Simulation summary

At the optB88-vdW//rev-vdW-DF2 level, O adatom on Ru(0001) precovered with 2.9 PF$_3$ per nm² (A = 1.02 nm²) (remark: the same calculation in rev-vdW-DF2 missed its lab check on clean surfaces) shows a ΔE$_{form}$ (ref. H$_2$O(g) and H$_2$(g)) of -0.63 eV and a change in E$_{ads}$ with respect to the pristine surface (positive = less strongly bound) of 0.05 eV.

At the RPBE//rev-vdW-DF2 level, atomic Cu adsorbed on Al/Cu-terminated θ-CuAl2(101) (remark: the same calculation in rev-vdW-DF2 missed its lab check) shows a ΔE$_f$ (reference: Cu(s)) of -0.13 eV.

At the HSE06 level, oxygen interstitial close to the amorphous Al$_2$O$_3$/amorphous SiO$_2$ interface (0.9 Å into amorphous Al$_2$O$_3$ from interface 2, bonded to 4 Al at charge +2 and to 4 Al at charge -2, E$_F$ at the VBM of amorphous Al$_2$O$_3$, O$_2$ molecule reference) (remark: one site in one model; the defect moves or rebonds away from this site; an unsure charge correction; not checked against measurements) shows a ΔH$_f$ (q = +2) of 0.28 eV.

According to rev-vdW-DF2, Ni(iPr-dad) adsorbed on Ni/Si-terminated NiSi(010) (axes b < a < c) (iPr-dad: 1,4-diisopropyl-1,4-diazabutadiene) (remark: this method missed its lab check; the surface itself rearranges) has an energy of formation from Ni(s), CH$_4$(g), NH$_3$(g) and H$_2$(g) of 4.79 eV.

At the r2SCAN+rVV10//rev-vdW-DF2 level, atomic O adsorbed on Rh(211) precovered with 1.7 (EtCp) per nm² (1.78 nm² cell) (remark: the same calculation in rev-vdW-DF2 missed its lab check on clean surfaces; the slab's lower magnetic state isn't used) shows a ΔE$_{form}$ (ref. H$_2$O(g) and H$_2$(g)) of -0.04 eV.

At the optB88-vdW//rev-vdW-DF2 level, Ni(CH$_3$)Cl adspecies on the Al termination of NiAl(100) (remark: the same calculation in rev-vdW-DF2 missed its lab check) shows an energy of formation from Ni(s), CH$_4$(g), HCl(g) and H$_2$(g) of -2.45 eV.

At the HISS level, one added water molecule (whole or as two hydroxyls) in amorphous Ga2O3 (mean over sites beside voids, Fermi level at the conduction band minimum, against water vapour) (remark: a learned potential made the glass; not checked against measurements, and a related check on crystals missed; without dispersion) shows a formation energy in the 0 charge state, as two OH of -0.95 eV and an E$_{form}$, q = 0, whole-molecule configuration of -0.42 eV.

At the HSE06+D3(BJ) level, an O vacancy near the interface of amorphous Al2O3 on monolayer MoS2 (4.8 Å into the amorphous Al2O3 from interface 2, at a site bonded to 3 Al, Fermi level at the VBM of monolayer MoS2, against O2 molecules) (remark: one site in one model; not checked against measurements) shows a ΔH$_f$ (q = +1) of 3.80 eV and a ΔH$_f$ (q = 0) of 6.91 eV.

According to r2SCAN+rVV10//rev-vdW-DF2, Me-amd adsorbed on Co/Si-terminated CoSi2(110) (Me-amd: N,N'-dimethylacetamidinate) (remark: the same calculation in rev-vdW-DF2 missed its lab check) has a reaction energy to form it from the gases CH$_4$, NH$_3$ and H$_2$ of 3.09 eV.

At the rev-vdW-DF2 level, adsorbed CH$_2$OH on Ir(211) with preadsorbed F at 12.8 atoms/nm² (A = 1.09 nm²) (remark: this method missed its lab check on clean surfaces) shows a reaction energy to form it from the gases CH$_4$, H$_2$O and H$_2$ of 0.00 eV.

At the HISS level, near-interface O vacancy in Al$_2$O$_3$/Si(001) (1.0 Å into the amorphous Al2O3 from interface 2, the lower (001) face of Si against Al2O3, at a site bonded to 2 Al + 1 Si, Fermi level at the VBM of Si, against O2 molecules) (remark: one site in one model; a lower structure may be missing; not checked against measurements) shows a ΔH$_f$ (q = +2) of 5.35 eV.

At the RPBE//rev-vdW-DF2 level, SiH$_2$CH$_3$/RhSi(011) (MnP-type, b < a < c setting, Si-terminated) with 20.2 Rh/nm² preadsorbed (A = 1.58 nm²) (remark: the same calculation in rev-vdW-DF2 missed its lab check on clean surfaces) shows a reaction energy to form it from the gases CH$_4$, SiH$_4$ and H$_2$ of -1.74 eV and a change in E$_{ads}$ with respect to the pristine surface (positive = less strongly bound) of -1.50 eV.

At the r²SCAN level, F_O in a-In$_2$O$_3$ (replacing O that was bonded to In at 2.10, 2.18, 2.21 and 2.22 Å, Fermi energy at the conduction band edge, with respect to ½F$_2$ and ½O$_2$) (remark: a learned potential made the glass; not checked against measurements; one site in one model) shows a charged-state formation energy (q = +1) of -1.83 eV.

At the HISS level, a W vacancy near the interface of h-BN on monolayer WSe$_2$ (3.2 Å into the monolayer WSe2 from interface 2, at a site bonded to 6 Se, Fermi level at the VBM of monolayer WSe2, against bcc W) (remark: one site in one model; includes a wider rearrangement of the stack; not converged with the cell's size; a hybrid's energy for a metal is a doubtful reference; not checked against measurements) shows a ΔH$_f$ (q = +1) of 6.22 eV and a ΔH$_f$ (q = 0) of 6.25 eV.

According to HISS, interstitial O near the Al$_2$SiO$_5$/GaN(0001) interface (4.6 Å into the amorphous Al2SiO5 from interface 2, the N face, (000-1), of GaN against Al2SiO5, bonded to 2 Al + 1 O at charge 0, bonded to 2 Al at charge -2, Fermi level at the VBM of GaN, against O2 molecules) (remark: one site in one model; includes a wider rearrangement of the stack; the defect moves or rebonds away from this site; its depth differs with its charge; not checked against measurements) has a ΔH$_f$ (q = -2) of 4.13 eV.

At the rev-vdW-DF2 level, Ta(NH3)Cp2 adsorbed on N-terminated ε-TaN(10-11) (remark: this method missed its lab check) shows an energy of formation from Ta(s), CH$_4$(g), NH$_3$(g) and H$_2$(g) of 7.27 eV.

According to RPBE//rev-vdW-DF2, Al(CH$_3$)Cl adsorbed on RuAl(110) exposing both Al and Ru atoms (remark: the same calculation in rev-vdW-DF2 missed its lab check) has an energy of formation from Al(s), CH$_4$(g), HCl(g) and H$_2$(g) of -1.54 eV.

According to r²SCAN, O_i defect in amorphous In-Ga-Zn oxide, cation ratio In:Ga:Zn = 2:1:1 (site hosting a peroxo group at defect charge 0, one O neighboring Ga at 2.05 Å and In at 2.49 and 2.60 Å, its partner In at 2.15 and 2.21 Å, Fermi level at the bottom of the conduction band, with respect to 1/2 O$_2$) (remark: a learned potential made the glass; not checked against measurements, and a related check on crystals missed; a single hole may be bound too weakly; one site in one model; a lower form of another sort isn't counted) has a charged-state formation energy (q = -1) of 0.46 eV.

According to HSE06, C_i near SiO$_2$/4H-SiC on the polar (0001) and (0001̄) faces (model 3) (1.9 Å into the 4H-SiC from interface 1, the Si face, (0001), of 4H-SiC against SiO2, bonded to 1 C + 2 Si at charge +2, bonded to 4 Si at charge -2, Fermi level at the VBM of 4H-SiC, against graphite) (remark: one site in one model; the defect moves or rebonds away from this site; not checked against measurements) has a ΔH$_f$ (q = 0) of 5.70 eV.

According to HSE06, the W_Si point defect near the Si$_4$O$_5$N$_2$/Si(001) interface (1.4 Å into the amorphous Si4O5N2 from interface 2, at a site bonded to 1 N + 3 O, Fermi level at the VBM of Si, against bcc W and Si) (remark: one site in one model; includes a wider rearrangement of the stack; its rebonding leaves an atom further out short of a bond; a hybrid's energy for a metal is a doubtful reference; not checked against measurements) has a ΔH$_f$ (q = -1) of 6.02 eV and a ΔH$_f$ (q = -2) of 7.57 eV.

According to HISS, an N vacancy near the SiO$_2$/GaN interface, polar faces of GaN (5.9 Å into the GaN from interface 2, the N face, (000-1), of GaN against SiO2, at a site bonded to 4 Ga, Fermi level at the VBM of GaN, against N2 molecules) (remark: one site in one model; not converged with the cell's size; not checked against measurements) has a ΔH$_f$ (q = +3) of -0.61 eV.

At the optB88-vdW//rev-vdW-DF2 level, CH2CHCH2 adsorbed on Si-terminated IrSi(011) (axes b < a < c) precovered with 5.1 Cl per nm² (1.57 nm² cell) (remark: the same calculation in rev-vdW-DF2 missed its lab check on clean surfaces) shows a ΔE$_{form}$ (ref. CH$_4$(g) and H$_2$(g)) of 2.71 eV and a change in E$_{ads}$ with respect to the pristine surface (positive = less strongly bound) of 0.78 eV.

According to HISS, a Ge vacancy near the Al$_2$O$_3$/Ge(001) interface (upper Ge(001)/Al$_2$O$_3$ interface 1, 3.3 Å into the Ge, site with 4 Ge bonding partners, E$_F$ at the VBM of Ge, against Ge) (remark: one site in one model; includes a wider rearrangement of the stack; its rebonding leaves an atom further out short of a bond; not converged with the cell's size; not checked against measurements) has a ΔH$_f$ (q = 0) of 2.29 eV.

According to r²SCAN, Ga on Hf's site near the interface of amorphous HfO2 on amorphous InGaZn4O7 (2.1 Å into the amorphous HfO2 from interface 2, at a site bonded to 8 O, Fermi level at the VBM of amorphous InGaZn4O7, against α-Ga and hcp Hf) (remark: one site in one model; not checked against measurements) has a ΔH$_f$ (q = +2) of 5.75 eV, a ΔH$_f$ (q = +1) of 6.00 eV, a ΔH$_f$ (q = 0) of 7.26 eV and a ΔH$_f$ (q = -1) of 7.84 eV.

According to RPBE//rev-vdW-DF2, Zr(CH3C(CH2)CH3)Br3 adsorbed on Al-terminated D023-ZrAl3(110) (remark: the same calculation in rev-vdW-DF2 missed its lab check) has an energy of formation from Zr(s), HBr(g), CH$_4$(g) and H$_2$(g) of -1.39 eV.

According to HSE06, Ga on Si's site near the interface of Si3N4 on the polar faces of Al0.25Ga0.75N (5.0 Å into the amorphous Si3N4 from interface 2, the N face, (000-1), of Al0.25Ga0.75N against Si3N4, at a site bonded to 4 N, Fermi level at the VBM of Al0.25Ga0.75N, against α-Ga and Si) (remark: one site in one model; a hybrid's energy for a metal is a doubtful reference; not checked against measurements) has a ΔH$_f$ (q = 0) of 2.06 eV and a ΔH$_f$ (q = -1) of 4.39 eV.

At the HISS level, Si-on-Al substitutional defect near the amorphous Al$_2$O$_3$/amorphous InGaZnO$_4$ heterointerface (0.5 Å into the amorphous Al2O3 from interface 2, at a site bonded to 4 O, Fermi level at the VBM of amorphous InGaZnO4, against Si and fcc Al) (remark: one site in one model; a hybrid's energy for a metal is a doubtful reference; not checked against measurements) shows a ΔH$_f$ (q = +1) of -2.70 eV.

According to optB88-vdW//rev-vdW-DF2, AlH$_3$Cl adspecies on the Al termination of Ni$_2$Al$_3$(10-11) (remark: the same calculation in rev-vdW-DF2 missed its lab check) has an E$_{form}$ (ref. Al(s), HCl(g), H$_2$(g)) of -3.05 eV.

According to HSE06, V_In near the interface of coherently strained In$_{0.5}$Ga$_{0.5}$As on InP(001) (5.1 Å into the In0.5Ga0.5As from interface 1, at a site bonded to 4 As, Fermi level at the VBM of In0.5Ga0.5As, against tetragonal In) (remark: one site in one model; the defect moves or rebonds away from this site; not converged with the cell's size; a hybrid's energy for a metal is a doubtful reference; not checked against measurements) has a ΔH$_f$ (q = +1) of 2.83 eV.

According to rev-vdW-DF2, TiCp2 adsorbed on Si/Ti-terminated Ti5Si3(0001) (remark: this method missed its lab check; the program warned about an electronic state) has an E$_{form}$ (ref. Ti(s), CH$_4$(g), H$_2$(g)) of 7.14 eV.

At the HSE06 level, the F-for-O substitution in amorphous Ga-Zn oxide with 2 Ga to every 1 Zn (site-averaged, E$_F$ at the CBM, relative to ½F$_2$ and ½O$_2$) (remark: a learned potential made the glass; not checked against measurements) shows a charged-state formation energy (q = +1) of -0.06 eV and a charged-state formation energy (q = -1) of 0.46 eV.

At the r2SCAN+rVV10//rev-vdW-DF2 level, CHCN adsorbed on Al/Cu-terminated η2-CuAl(001) (axes b < c < a) (remark: the same calculation in rev-vdW-DF2 missed its lab check) shows a reaction energy to form it from the gases CH$_4$, NH$_3$ and H$_2$ of 3.09 eV.